Computed values

zinc-blende GaAs (F-43m), Hf substitutional on Ga (Hf_Ga), charge +1, atom: As with 4 Ga at 2.45 to 2.46 Å, 4.7 Å from the defect / HSE06 ΔSCF on r²SCAN geometries (remark: such values missed their lab check; one k-point can split like atoms by about 0.3 eV) / As 3d binding energy shift with respect to the pristine bulk: 0.22 eV